{"formula": "Li2CuBi", "sg": "Fm-3m", "xc": "PET-OMat-S (machine-learned potential)", "lowest optical-branch frequency at the BZ center (negative for an imaginary mode) [1/cm]": 16.02}
{"formula": "ZrS2", "case": "nanosheet", "xc": "SevenNet-0+D3(BJ) (machine-learned potential)", "lowest optical-branch frequency at the BZ center (negative for an imaginary mode) [1/cm]": 166.5}
{"formula": "epsilon-FeSi", "sg": "P213", "case": "-1% biaxial strain in the (111) plane", "xc": "GGA-PBEsol", "lowest optical-branch frequency at the BZ center (negative for an imaginary mode) [1/cm]": 213.7}
{"formula": "Na4SSe", "sg": "P4/mmm", "case": "(001)-plane biaxial strain: -2%", "xc": "r²SCAN+D3(BJ)", "lowest optical-branch frequency at the BZ center (negative for an imaginary mode) [1/cm]": 125.4}